- Li2ZnGeSe4 (I-42m): r²SCAN energy of formation -0.89 eV/atom
- LiAuO₂ (Cmcm): PBEsol+D3(BJ) energy of formation -0.74 eV/atom
- TiWMo₂Si₈ (Pmmm): r²SCAN energy of formation -0.41 eV/atom
- MgCdZn₃Se₅ (Imm2): GGA-PBEsol energy of formation -0.75 eV/atom